First-principles data

DFT-HSE06 predicts that the Σ27 (115)[1-10] symmetric tilt grain boundary in diamond-cubic Ge (remark: not checked against measurements) has a grain boundary energy of 0.411 J/m².
DFT-r2SCAN predicts that interstitial H near the interface of amorphous HfO2 on amorphous In3GaZn2O8 (3.6 Å into the amorphous In3GaZn2O8 from interface 2, bonded to 1 O at charge +1, bonded to 1 Ga + 1 In at charge -1, Fermi level at the VBM of amorphous In3GaZn2O8, against H2 molecules) (remark: one site in one model; not checked against measurements) has a formation energy (charge +1) of -1.85 eV.
B2GP-PLYP-D3(BJ)//ωB97X-D3(BJ) gives gaseous Rh(acac)(chd) (name: (acetylacetonato)(1,3-cyclohexadiene)rhodium) (remark: not checked against measurements) a vertical ionization energy of 7.48 eV, an adiabatic ionization energy of 7.29 eV, an adiabatic electron affinity of 0.00 eV and an anion vertical detachment energy of 0.66 eV.
HSE06-D3(BJ)//r2SCAN+rVV10 predicts that the etch step CCl4(g) → CCl3 (on 1 Ga and 1 O) + Cl (on 2 Zn) (CCl4 breaking its C-Cl bond) on bare amorphous InGaZnO4 surface (1.16 nm² slab cell) (remark: not checked against measurements; one patch of a glass that a learned potential made; the saddle may be that of another motion) has an activation barrier (from the adsorbed state) of 0.62 eV, a transition-state energy (relative to the separated reactants) of -0.35 eV, a reverse barrier of 2.73 eV and an overall barrier (largest rise from any state to a later one) of 0.62 eV.
transition-state theory on ωB97M-V//r2SCAN+rVV10 gives the reaction SiCl4(g) → SiCl3* + Cl* (dissociative adsorption; SiCl3 goes to the C atom and Cl to the Si atom) at an atom of a step's edge and a top atom bonded to it (bare Si and bare C) on H-covered 4H-SiC(000-1) with bilayer steps, apart from the reacting sites (in-plane supercell area 2.62 nm²) (remark: r2SCAN+rVV10 missed its lab check on barriers) a log10 of the rate of crossing the barrier in s⁻¹ (from the gas at 1 Torr, per free site, 1100 °C) of 2.8, a log10 of the rate of crossing the barrier in s⁻¹ (from the gas at 1 Torr, per free site, 1350 °C) of 2.7, a log10 of the rate of crossing the barrier in s⁻¹ (from the gas at 1 Torr, per free site, 1600 °C) of 2.7, a log10 of the rate constant of crossing the barrier in s⁻¹ (from the adsorbed state, 1100 °C) of 11.5, a log10 of the rate constant of crossing the barrier in s⁻¹ (from the adsorbed state, 1350 °C) of 11.5 and a log10 of the rate constant of crossing the barrier in s⁻¹ (from the adsorbed state, 1600 °C) of 11.6.
B2GP-PLYP-D3(BJ)//ωB97X-D3(BJ) gives the gas-phase ion-pair formation e⁻ + SiMe2(NC4H8) → SiMe2⁻ + NC4H8⁺ (rearranged) + e⁻ (ligand: pyrrolidino) (remark: not checked against measurements) a thermochemical threshold energy at 0 K of 7.73 eV.
HSE06 ΔSCF on r2SCAN+rVV10 geometries gives a Si atom (in C2H7O2Si; bonded to O and 2 C, and to O of the surface) of the adsorbed product of the step O-SiMe2(NMe2)* + H2O2 → O-SiMe2(OOH)* + HNMe2 (earlier: SiMe2(NMe2)2 binds at O-H and loses NMe2 as HNMe2) on low-cristobalite SiO2 (101) facet terminated by single silanols at 4.9/nm² (coverage 0.61 × 10¹⁴ cm⁻²) (remark: not checked against measurements; the product may have lower forms) a core-level Si 2p3/2 binding-energy shift (relative to Si bonded to 2 N and 2 C in gaseous SiMe2(NMe2)2) of 1.34 eV.
r2SCAN+rVV10 gives 3-layer MoS2 with AbA BcB AbA stacking (notation starts at the bottom, capitals mark anions, charge added by symmetric dual gating, carriers thermalized at 300 K, structure kept fixed) (remark: not checked against measurements) a share of the carriers on layer 1 from the bottom with 0.3×10¹³ holes per cm² of 0.20, a share of the carriers on layer 2 from the bottom with 0.3×10¹³ holes per cm² of 0.60, a share of the carriers on layer 3 from the bottom with 0.3×10¹³ holes per cm² of 0.20, a share of the carriers on layer 1 from the bottom with 0.3×10¹³ electrons per cm² of 0.44, a share of the carriers on layer 2 from the bottom with 0.3×10¹³ electrons per cm² of 0.12 and a share of the carriers on layer 3 from the bottom with 0.3×10¹³ electrons per cm² of 0.44.
LAK + Boltzmann transport with a constant mean free path predicts that orthorhombic Sr2Pd [#62] (r2SCAN-optimized geometry with lattice parameters b < a < c) (remark: the same calculation in r2SCAN missed its lab check) has an ordinary weak-field Hall coefficient at 295 K (negative if electron-like) (field along a) of -2.43 ×10⁻¹⁰ m³/C, an ordinary weak-field Hall coefficient at 295 K (negative if electron-like) (field along b) of -4.94 ×10⁻¹⁰ m³/C, an ordinary weak-field Hall coefficient at 295 K (negative if electron-like) (field along c) of -18.1 ×10⁻¹⁰ m³/C and an ordinary weak-field Hall coefficient at 295 K (negative if electron-like) (averaged over directions) of -8.49 ×10⁻¹⁰ m³/C.
DFT-PBEsol predicts that a 4-atom iridium cluster supported on hydroxylated α-Al2O3(0001) bearing 15.3 bridging OH per square nanometre (adsorbed without reacting with the surface) (remark: the same calculation in r2SCAN+rVV10 missed its lab check; the flat form isn't level) has an energy of the heaped or upright form less the flat-lying form of -0.72 eV.
r2SCAN+rVV10 gives a free-standing (100) slab of polar orthorhombic (Pca21) ZrO2 with 6 cation layers (polar c axis, bare surfaces) (remark: not checked against measurements) a surface energy (mean of both faces) of 1.77 J/m², an energy relative to the bulk monoclinic (P21/c) phase of 507.6 meV per cation, an energy of the crystal that it was cut from relative to the bulk monoclinic (P21/c) phase of 34.8 meV per cation and a magnitude of the difference between its faces' vacuum levels of 0.00 eV.
r2SCAN+rVV10 gives Rh(111) under 1.5% of biaxial tension (remark: the slab's magnetism may be an artefact) a work function of 5.15 eV.
r2SCAN+rVV10 gives a sodium substitutional on indium in zinc-blende indium monoarsenide [#216] a Bader charge of the Na atom (defect charge -1) of 0.79 e.
DFT (LDA) gives (Ca, Zr)-codoped w-AlN with Ca on 16.7% and Zr on 16.7% of cation sites ((0001) film, -1% epitaxial strain, one Al32Ca8Zr8N48 SQS supercell) (remark: the same calculation in r2SCAN+rVV10 missed its lab check) an optical permittivity perpendicular to c of 5.56 and an optical permittivity along c of 5.74.
scalar-relativistic r2SCAN gives an isolated pair of neutral S and Ta atoms (lowest electronic state found, positive if the Ta end is positive) a dipole moment (2 Å apart) of 3.04 D.
DFT-r2SCAN predicts that an In atom (neighbours O at 2.07, 2.14, 2.18, 2.22, 2.31 and 2.32 Å; nearest metal Zn at 2.99 Å; 4.77 Å from the defect) at an O vacancy holding one H (charge 0; as H on metal; the missing O was bonded to 2 In and 2 Zn; nearest metals In at 1.9 Å, Zn at 2.0 Å, Zn at 2.2 Å, In at 2.7 Å and Zn at 3.5 Å) in amorphous multicomponent oxide with In, Ga and Zn cations in a mole ratio of 1:1:2 (remark: a learned potential made the glass; this form is never the stable one in HSE06) has a net s spin on the atom (in its PAW sphere) of 0.002 electrons, a net p spin on the atom (in its PAW sphere) of 0.000 electrons and a net d spin on the atom (in its PAW sphere) of 0.000 electrons.
DFT-HSE06 predicts that a Ga dangling bond (backed by two As and one O) near the interface of Al2O3 on Ga-terminated GaAs(001) (0.8 Å into the GaAs from interface 1, the upper cation-terminated (001) face of GaAs against Al2O3, total charge +1, reaction: Ga-H → bare Ga + H in a nearby bond) (remark: one path at one site in one model; the bonds that change differ from those named; not checked against measurements) has an energy of the transition state relative to the neutral passivated site alone and a hole at the valence edge of GaAs of 1.30 eV.
G₀W₀@r2SCAN + r2SCAN relaxation energies gives a fluorine substitutional on arsenic in zinc-blende aluminium arsenide [#216] (remark: not converged with the cell's size; not checked against measurements) a transition level above valence band (+2/0) of 1.01 eV.
ωB97X-D3(BJ) predicts that the gas-phase reaction MoOCl4 + C6H5OH → MoO(OC6H5)Cl3 + HCl (second reactant: a molecular model of a phenolic hydroxyl; surface modeled: an oxidised carbon mask, or a resist) has a reaction entropy at 298 K and 1 bar of -30.5 J/(mol K) and a zero-point contribution to the reaction enthalpy of -10.6 kJ/mol.
r2SCAN+rVV10 gives a surface Ni atom (bonded to 5 Si, and to Hf of the adsorbate; 0.2 Å below the adsorbate-free surface's top heavy atom) beside intact adsorbed HfCl4 on clean NiSi(010) slab (Miller indices referred to the Pnma cell with b shortest) (coverage 0.89 × 10¹⁴ cm⁻²) (remark: the thin slab distorts; the surface is metastable, as it has a lower form) a shortest bond length Ni-Si of 2.29 Å, a longest bond length Ni-Si of 2.56 Å and a bond length Ni-Hf (to the adsorbate) of 2.43 Å.
PBE0-D3(BJ) predicts that the gas-phase reaction Nb(tBu)F4 → NbF4 + tBu has a Nb-C distance to the leaving ligand in the reactant of 2.151 Å, a total Wiberg-Mayer bond order to the leaving ligand of 0.84, a relaxed force constant of the bond that breaks of 176 N/m, a Bader charge on the leaving ligand in the reactant of -0.21 e and an electronic dissociation energy to unrelaxed fragments of 285 kJ/mol.
RPBE on r2SCAN+rVV10 geometries predicts that one Zr atom on free-standing monolayer 1H-MoS2 with two neighbouring S vacancies in the upper face (remark: the same calculation in r2SCAN+rVV10 missed its lab check) has a binding energy (at its deepest site, against the free atom, positive if bound) of 6.15 eV, an energy relative to the free atom (at the transition state for passing through) of -1.91 eV, an energy relative to an adatom on the pristine sheet (at its deepest site) of -3.63 eV and an energy relative to an adatom on the pristine sheet (at the transition state for passing through) of 0.61 eV.
DFT-PBEsol gives the A step (close-packed, with a square microfacet) on the (111) surface of CoSi2 (fluorite structure, unreconstructed, terrace ending in a whole Si-Co-Si layer, one layer high, from the vicinal (113) surface with terraces 5.4 Å wide, lowest-energy edge termination in PBEsol at midway chemical potentials, whose least coordinated atom is Si with 5 neighbours, with 1 more Si atom per period than the crystal and its terraces would have) a lowering of the step energy by relaxation (per period) of 66 meV, a number of missing neighbours per period (within 2.76 Å, beyond the terraces') of 2.67, a step period of 3.76 Å and a step height of 3.07 Å.
rev-vdW-DF2 predicts that O/C54-TiSi2(111) (Si-terminated, 13.2 preadsorbed Si/nm²) (slab cell with a surface area of 1.36 nm²) (remark: the search may have missed a lower arrangement of the layer) has a shortest bond from adsorbate O to surface Si of 1.68 Å.
DFT-r2SCAN predicts that oxygen vacancy in amorphous In–Ga–Zn–O (In:Ga:Zn = 4:1:1) (174-atom supercell, sample 5) (remark: a learned potential made the glass; not checked against measurements; a lower path may be missing) has a long-range migration barrier from the deepest site (charge +2) of 1.61 eV.
r2SCAN+rVV10 predicts that the reaction GeH3* → GeH2* + H* (decomposition of an adsorbed fragment; the group's H moves to a surface Si atom that is two bonds from its site, and its Ge atom bonds to a surface Si atom that is bonded to its site) at the two atoms of one dimer (Si-GeH3 and Si-H) on otherwise clean Si(001)-2×1 under +3.0% in-plane strain (in-plane supercell area 2.51 nm²) (remark: not checked against measurements; a bare dimer is flat rather than buckled in some state; on this stretched face a flat dimer may be lower) has a reaction energy (to the product, at the best site found) of -0.99 eV.
PBE0-D3(BJ)//ωB97X-D3(BJ) predicts that the electron-impact fragmentation of AlF3(C2H4) gas into the anion AlF3⁻ and the cation C2H4⁺ (remark: not checked against measurements) has a thermochemical threshold energy at 0 K of 9.88 eV.
CCSD(T)//ωB97X-D3(BJ) predicts that the electron-induced dipolar dissociation of gaseous AsH(NH2) into H⁻ and As(NH2)⁺ (remark: not checked against measurements) has a thermochemical threshold energy at 0 K of 9.65 eV.
r2SCAN+rVV10 predicts that calcium-doped ZrO2, antipolar orthorhombic phase (Pbca), 3.12% of cation sites doped, 1.56% of oxygen sites vacant as compensation (in-plane lattice fixed to the polar phase's (111) plane at -1% biaxial strain, most stable orientation of this phase, one Zr31CaO63 special quasirandom structure) (remark: not checked against measurements) has a shortest edge of the pseudocubic cell of 5.029 Å, a middle edge of the pseudocubic cell of 5.088 Å and a longest edge of the pseudocubic cell of 5.250 Å.
transition-state theory on optB88-vdW//r2SCAN+rVV10 gives the reaction [C7H5O]* + Ru(tmm)(CO)3 → [C7H5O]Ru(tmm)(CO)2* + CO (Ru(tmm)(CO)3 = tricarbonyl(trimethylenemethane)ruthenium) at a full inhibitor layer of benzaldehyde (bound by benzaldehyde → C7H5O* + ½ H2; 2.5 per nm²) on bare Ru(0001) (1.57 nm² cell, gas at 10 Pa) (remark: not checked against measurements; with estimated vibrations) a Arrhenius activation energy of desorption of the gaseous product (250 °C) of 0.28 eV and a log10 of the rate constant of desorption of the gaseous product in s⁻¹ (250 °C) of 11.9.
r2SCAN+rVV10//rev-vdW-DF2 gives the reaction HCl* + O* → OH* + Cl* on Co/Si-terminated CoSi(100) (remark: not checked against measurements; the energy of spin polarization is rev-vdW-DF2's; the slab's lower magnetic state isn't used) a reaction energy (each species adsorbed separately) of -1.24 eV.
HSE06 on r2SCAN geometries gives GaAs [F-43m] (under a constant hydrostatic pressure of 4 GPa, in tension along [100], other stresses relaxed, stress and strain counted from the hydrostatic state) (remark: not checked against measurements) an ideal tensile strength (estimated at r2SCAN's peak strain) of 24.6 GPa.